Calculated properties

r²SCAN predicts that orthorhombic Ca₆AuGa₅ [Cmmm] has a N_3d(EF) of Ca in states/(eV·Ca atom) of 0.35, a N_5d(EF) of Au in states/(eV·Au atom) of 0.061, a N_4s(EF) of Ga in states/(eV·Ga atom) of 0.044 and a N_4p(EF) of Ga in states/(eV·Ga atom) of 0.59.
r²SCAN gives Fe5Pd6Au [Immm] a N_3d(EF) of Fe in states/(eV·Fe atom) of 0.73, a N_4d(EF) of Pd in states/(eV·Pd atom) of 0.21 and a N_5d(EF) of Au in states/(eV·Au atom) of 0.14.
r²SCAN gives tetragonal SrLa₂In₃ [P4/mmm] a N_4d(EF) of Sr in states/(eV·Sr atom) of 0.39, a N_5d(EF) of La in states/(eV·La atom) of 0.77, a N_4f(EF) of La in states/(eV·La atom) of 0.075, a N_5s(EF) of In in states/(eV·In atom) of 0.041 and a N_5p(EF) of In in states/(eV·In atom) of 0.33.
r²SCAN predicts that TiPd2Au2 [C2/m] has a N_3d(EF) of Ti in states/(eV·Ti atom) of 1.19, a N_4d(EF) of Pd in states/(eV·Pd atom) of 0.21 and a N_5d(EF) of Au in states/(eV·Au atom) of 0.076.
r²SCAN predicts that tetragonal Rh₄IrAl₅ [P4/mmm] has a N_4d(EF) of Rh in states/(eV·Rh atom) of 0.31, a N_5d(EF) of Ir in states/(eV·Ir atom) of 0.21 and a N_3p(EF) of Al in states/(eV·Al atom) of 0.12.
r²SCAN gives orthorhombic ErCoGe [Pnma] a N_5d(EF) of Er in states/(eV·Er atom) of 0.33, a N_3d(EF) of Co in states/(eV·Co atom) of 0.55, a N_4s(EF) of Ge in states/(eV·Ge atom) of 0.015 and a N_4p(EF) of Ge in states/(eV·Ge atom) of 0.20.
r²SCAN predicts that cubic Hf₆Rh₇Ga₁₆ [Fm3̄m] has a N_5d(EF) of Hf in states/(eV·Hf atom) of 0.94, a N_4d(EF) of Rh in states/(eV·Rh atom) of 0.44, a N_4s(EF) of Ga in states/(eV·Ga atom) of 0.047 and a N_4p(EF) of Ga in states/(eV·Ga atom) of 0.22.
r²SCAN gives orthorhombic SrCaZnSi₃ [Fmmm] a N_4d(EF) of Sr in states/(eV·Sr atom) of 0.75, a N_3d(EF) of Ca in states/(eV·Ca atom) of 0.47, a N_3d(EF) of Zn in states/(eV·Zn atom) of 0.012 and a N_3p(EF) of Si in states/(eV·Si atom) of 0.21.